DFT results

## bare Ru(0001) versus amorphous SiO2 with 4.1 OH per nm², initial uptake of bis(acetylacetonato)dicarbonylruthenium with no inhibitor, precursor at 10 Pa
transition-state theory on r2SCAN+rVV10 (no better than guessing on published processes) results
remark: this method missed its lab check on sticking probabilities; first steps on ideal surfaces, not a film's selectivity; one patch of a glass that a learned potential made; the limits are for a further step that takes 1 s or no time; the slab has a lower form; this approach missed its lab check on selectivity; uptake on Ru(0001) may be too high; uptake on SiO2 is rough
lower limit of log10 of the uptake rate on Ru(0001) over that on SiO2 (150 °C): 5.9
upper limit of log10 of the uptake rate on Ru(0001) over that on SiO2 (150 °C): 11.0